a free-standing (111) film of 3 cation layers cut from polar orthorhombic (Pca21) ZrO2, polar axis c, with 1 × (F⁻ added on the positive face and O replaced by F on the negative face) per 46 Å² cell by r²SCAN+rVV10 (remark: not checked against measurements; the k-mesh can miss a band edge) → ionisation energy (polarization's positive face) 7.32 eV, ionisation energy (polarization's negative face) 7.00 eV, electron affinity (polarization's positive face) 3.09 eV, electron affinity (polarization's negative face) 2.77 eV, computed band gap (counting any surface states) 4.23 eV
a free-standing (011) film of 8 cation layers cut from monoclinic (P21/c) HfO2, with 1 × (O replaced by NH) on each face per 37 Å² cell by one-shot HSE06 on r²SCAN+rVV10 orbitals and geometries (remark: this method missed its lab check; sensitive to the arrangement of H; the k-mesh can miss a band edge) → ionisation energy (from the bulk band edge, mean of both faces) 7.14 eV
unsupported 6-cation-layer Hf<sub>0.5</sub>Zr<sub>0.5</sub>O<sub>2</sub> (110) slab cleaved from the tetragonal P42/nmc phase, indexing cell: 3.6 × 3.6 × 5.2 Å, cation order: alternating Hf/Zr planes, HCl coverage: 2 per 26 Å² cell on each face by r²SCAN+rVV10 (remark: not checked against measurements; it may have no barrier to the lower form; sensitive to the arrangement of H; only metastable; the k-mesh can miss a band edge) → ionisation energy (mean of both faces) 8.09 eV, electron affinity (mean of both faces) 4.12 eV, computed band gap (counting any surface states) 3.98 eV
a free-standing (101) film of 6 cation layers cut from rutile (P42/mnm) TiO2, at +2% biaxial strain, bare by HSE06 on r²SCAN+rVV10 geometries (remark: this method missed its lab check; the k-mesh can miss a band edge) → ionisation energy (from the bulk band edge, mean of both faces) 7.46 eV